Computed values

Crystal & Case & Functional & Remark & Result \\
\hline
amorphous HfO2 with 6.7 OH per nm² & reaction O-H* + Hf(MeCp)2Me(OMe) → O-Hf(MeCp)2(OMe)* + CH4 (Hf(MeCp)2Me(OMe) = methoxo(methyl)bis(methylcyclopentadienyl)hafnium) at a full inhibitor layer of butylphosphonic acid (bound by BuPO3H2 + OH* → PC4H10O3* + H2O; 3.3 per nm²), less one molecule per cell,, 1.19 nm² cell, gas at 10 Pa & transition-state theory on HSE06-D3(BJ)//r²SCAN+rVV10 & not checked against measurements; a product has no bond to the surface, and might desorb; a surface atom is drawn up, over an unknown barrier; an unconfirmed saddle; one patch of a glass that a learned potential made; with estimated vibrations & log10 of the reverse rate constant in s⁻¹ at 250 °C 1.2 \\
pristine Cu(111) & reaction CH3O3S* → CH3O2S* + O* at a full inhibitor layer of methanesulfonic acid (bound by MeSO3H → CH3SO3* + ½ H2; 5.4 per nm²), 1.48 nm² surface unit cell & transition-state theory on rev-vdW-DF2//r²SCAN+rVV10 & r2SCAN+rVV10 missed its lab check on layers' densities and losses; other bonds change too; the products may lie far above their lowest places & log10 of the reverse rate constant in s⁻¹ at 250 °C 6.3 \\
hydroxylated monoclinic ZrO2(-111), with 4.5 bridging OH per nm² & reaction Hf(NO3)4 → Hf(NO3)3* + NO3*, 1.33 nm² cell, gas at 10 Pa & transition-state theory on HSE06-D3(BJ)//r²SCAN+rVV10 & r2SCAN+rVV10 missed its lab check on sticking probabilities; a higher saddle may lie on the way & log10 of the reverse rate constant in s⁻¹ at 250 °C 8.7 \\
pristine Ru(0001) & reaction Ru(PhEt)(Et-chd) → Ru(PhEt)* + Et-chd* (Ru(PhEt)(Et-chd) = (1-ethyl-1,4-cyclohexadiene)(ethylbenzene)ruthenium) at a full inhibitor layer of bis(dimethylamino)dimethylsilane (bound by SiMe2(NMe2)2 → SiC6H17N2* + ½ H2; 1.9 per nm²), less one molecule per cell,, 1.57 nm² periodic slab, gas held at 10 Pa & transition-state theory on rev-vdW-DF2//r²SCAN+rVV10 & not checked against measurements; its electronic state is in doubt; with estimated vibrations & log10 of the reverse rate constant in s⁻¹ at 250 °C 5.5 \\
bare C54-TiSi2(001) & reaction Hf(OiPr)4 → C12H27HfO4* + H* (by C-H scission; Hf(OiPr)4 = tetraisopropoxohafnium), 1.57 nm² cell, gas at 10 Pa & transition-state theory on rev-vdW-DF2//r²SCAN+rVV10 & this method missed its lab check on sticking probabilities; the slab has a lower form; with estimated vibrations & log10 of the reverse rate constant in s⁻¹ at 250 °C 11.0; log10 of the reactive sticking probability at 250 °C 0.0 \\
pristine W(110) & reaction HfCp(NMe2)3 → C11H22HfN3* + H* (by C-H scission; HfCp(NMe2)3 = (cyclopentadienyl)tris(dimethylamido)hafnium) at a full inhibitor layer of methanesulfonic acid (bound by MeSO3H → CH3SO3* + ½ H2; 6.1 per nm²), 1.48 nm² periodic slab, gas held at 10 Pa & transition-state theory on optB88-vdW//r²SCAN+rVV10 & not checked against measurements; a product has no bond to the surface, and might desorb; an inhibitor lifts off the surface, over an unknown barrier; an unconfirmed saddle; includes a rearrangement of the surface; the inhibitors move aside, over an unknown barrier; with estimated vibrations & log10 of the reverse rate constant in s⁻¹ at 250 °C 5.5 \\
bare TiN(100) slab & reaction [C5H7O2]* + WCl5 → Cl* + [C5H7O2]WCl4* at a full inhibitor layer of acetylacetone (enol) (bound by Hacac → C5H7O2* + ½ H2; 3.4 per nm²), 1.78 nm² periodic slab, gas held at 10 Pa & transition-state theory on optB88-vdW//r²SCAN+rVV10 & not checked against measurements; each molecule is taken to wait as the bound ion; other bonds change too; with estimated vibrations & log10 of the reverse rate constant in s⁻¹ at 400 °C -1.0 \\
bare Mo(110) & reaction MoO2Br2 → MoO2Br* + Br* at a full inhibitor layer of bis(dimethylamino)dimethylsilane (bound by SiMe2(NMe2)2 → SiC6H17N2* + ½ H2; 2.0 per nm²), less one molecule per cell,, 1.54 nm² cell, gas at 10 Pa & transition-state theory on r²SCAN+rVV10 & not checked against measurements; an unconfirmed saddle; other bonds change too; with estimated vibrations & log10 of the reverse rate constant in s⁻¹ at 400 °C 7.1 \\
non-crystalline SiO2 with 4.1 surface OH groups per square nanometer & reaction OH* + Si(nBu)(OH)3 → C4H11O3Si* + H2O (Si(nBu)(OH)3 = butyltrihydroxysilane), 1.45 nm² periodic slab, gas held at 10 Pa & transition-state theory on r²SCAN+rVV10 & this method missed its lab check on sticking probabilities; one patch of a glass that a learned potential made; the reference surface relaxed to a lower form; the slab has a lower form; with estimated vibrations & log10 of the reverse rate constant in s⁻¹ at 250 °C 5.8; log10 of the reactive sticking probability at 250 °C -5.9 \\
amorphous Al2O3 with 7.2 OH per nm² & reaction C6H5S* + H2 → PhSH + H* at a full inhibitor layer of benzenethiol (bound by PhSH + OH* → C6H5S* + H2O; 2.7 per nm²), 1.11 nm² cell, gas at 10 Pa & transition-state theory on HSE06-D3(BJ)//r²SCAN+rVV10 & r2SCAN+rVV10 missed its lab check on layers' densities and losses; a higher saddle may lie on the way; one patch of a glass that a learned potential made; the reference surface relaxed to a lower form; the slab has a lower form & log10 of the reverse rate constant in s⁻¹ at 250 °C 8.6; log10 of the reactive sticking probability at 250 °C -16.0 \\
amorphous MoO3 with 4.1 OH per nm² (a model of molybdenum's native oxide) & reaction [C4H9O3P]H* + HfCl4 → [C4H9O3P]HfCl3* + HCl at a full inhibitor layer of butylphosphonic acid (bound by BuPO3H2 + OH* → PC4H10O3* + H2O; 3.4 per nm²), 1.46 nm² cell, gas at 10 Pa & transition-state theory on HSE06-D3(BJ)//r²SCAN+rVV10 & not checked against measurements; a chelated product may be lower; from a constrained structure, not a true saddle; one patch of a glass that a learned potential made; with estimated vibrations & log10 of the reverse rate constant in s⁻¹ at 250 °C 10.0 \\
a-Si2N2O with mixed termination (1.7 NH2 + 3.4 OH + 3.4 NH per nm²) & reaction N-H* + GeCl4 → N-GeCl3* + HCl, 1.18 nm² periodic slab, gas held at 10 Pa & transition-state theory on rev-vdW-DF2//r²SCAN+rVV10 & this method missed its lab check on sticking probabilities; its edge-sharing tetrahedra may be unusually reactive; one patch of a glass that a learned potential made; the slab has a lower form & log10 of the reverse rate constant in s⁻¹ at 250 °C 7.3; log10 of the reactive sticking probability at 250 °C -6.3 \\
non-crystalline TiO2 with 4.1 surface OH groups per square nanometer & reaction [C4H9S]* + MoCl5 → Cl* + [C4H9S]MoCl4 at a full inhibitor layer of butanethiol (bound by BuSH + OH* → C4H9S* + H2O; 2.7 per nm²), less one molecule per cell,, 1.46 nm² periodic slab, gas held at 10 Pa & transition-state theory on r²SCAN+rVV10 & not checked against measurements; from a constrained structure, not a true saddle; in the adsorbed product the ligand only bridges to the surface; one patch of a glass that a learned potential made; the products lie above the transition state; with estimated vibrations & log10 of the reverse rate constant in s⁻¹ at 400 °C 12.8 \\
Si(100)-(2×1), with one H on each dimer atom & reaction Si-H* + Hf(MeCp)2Me2 → Si-Hf(MeCp)2Me* + CH4 (Hf(MeCp)2Me2 = dimethylbis(methylcyclopentadienyl)hafnium), 1.18 nm² cell, gas at 10 Pa & transition-state theory on rev-vdW-DF2//r²SCAN+rVV10 & this method missed its lab check on sticking probabilities & log10 of the reverse rate constant in s⁻¹ at 250 °C -5.8; log10 of the reactive sticking probability at 250 °C -10.6 \\
pristine Co(0001) & reaction MoCp2H2 → MoH(C5H5)2* + H* (MoCp2H2 = bis(cyclopentadienyl)dihydridomolybdenum), 0.84 nm² periodic slab, gas held at 10 Pa & transition-state theory on optB88-vdW//r²SCAN+rVV10 & r2SCAN+rVV10 missed its lab check on sticking probabilities & log10 of the reverse rate constant in s⁻¹ at 250 °C 9.2; log10 of the reactive sticking probability at 250 °C 0.0 \\
disordered RuO2 layer on Ru(0001), with 3.8 OH per nm² (a model of ruthenium's native oxide) & reaction O-H* + SiMe3(NMe2) → O-SiMe3* + HNMe2 (SiMe3(NMe2) = (dimethylamino)trimethylsilane), 1.57 nm² periodic slab, gas held at 10 Pa & transition-state theory on rev-vdW-DF2//r²SCAN+rVV10 & this method missed its lab check on sticking probabilities; a structure isn't fully relaxed; its electronic state is in doubt; one patch of a glass that a learned potential made; other bonds change too; with estimated vibrations & log10 of the reverse rate constant in s⁻¹ at 250 °C -1.9; log10 of the reactive sticking probability at 250 °C -2.4 \\
amorphous Si3N4 film surface with NH2 and NH site densities of 4.3 and 4.3 nm⁻², respectively & reaction N-H* + MoO2(acac)2 → N-MoO2(acac)* + Hacac (MoO2(acac)2 = bis(acetylacetonato)dioxomolybdenum) at a full inhibitor layer of acetic acid (bound by AcOH + NH2* → C2H3O2* + NH3; 4.3 per nm²), less one molecule per cell,, 1.16 nm² periodic slab, gas held at 10 Pa & transition-state theory on rev-vdW-DF2//r²SCAN+rVV10 & not checked against measurements; its edge-sharing tetrahedra may be unusually reactive; one patch of a glass that a learned potential made; the slab has a lower form; with estimated vibrations & log10 of the reverse rate constant in s⁻¹ at 250 °C 1.6; log10 of the reactive sticking probability at 250 °C -14.1 \\